{"formula": "Chevrel-phase Mo6PrS8", "xc": "r2SCAN", "formation energy [eV/atom]": -1.08}
{"formula": "(CH3NH3)2NaRuCl6", "sg": "C2/m, monoclinic", "xc": "r2SCAN+rVV10", "b-axis electron effective mass [m0]": 3.1, "m_e*[001] [m0]": 22}
{"formula": "LuAl3B4O12", "sg": "R32, rhombohedral", "xc": "r2SCAN + spin-orbit coupling", "VB spin splitting [meV]": 0.00, "energy separation of the spin-split conduction bands [meV]": 2}
{"formula": "La6Pt4Sn", "sg": "Cmcm", "xc": "r2SCAN", "magnetic moment per atom [μB per atom]": 0.05}